Calculated properties

When indium incorporated on the aluminum sublattice in zincblende AlP (charge-neutral) is calculated with r²SCAN + T-matrix (remark: not checked against measurements), the phonon frequency at the scattering resonance is 2.4 THz. We ran PBEsol (partly with r²SCAN force constants) + T-matrix on Au on Si's site in 3C-SiC (space group F-43m) (neutral, 3 unpaired electrons) (remark: not checked against measurements; leaves out scattering by the defect's spin or reorientation; from a small supercell, whose images affect the defect strongly) and found that its phonon frequency at the scattering resonance is 2.9 THz. We ran HSE06 (partly with r²SCAN force constants) + T-matrix on interstitial Au in diamond cubic Si (space group Fd-3m) (charge +1) (remark: not checked against measurements; from a small supercell, whose images affect the defect strongly; rough, as an atom is too loosely held to be harmonic) and found that its phonon frequency at the scattering resonance is 0.66 THz. When a substitutional selenium atom in diamond (C) (charge-neutral) is calculated with HSE06 (partly with r²SCAN force constants) + T-matrix (remark: not checked against measurements; from a small supercell, whose images affect the defect strongly; rough, as an atom is too loosely held to be harmonic; rough, as it relaxed to another structure than r2SCAN's; that move may be an artifact of one k-point; rough, as its distortion may be an artifact of one k-point), the phonon frequency at the scattering resonance is 1.4 THz.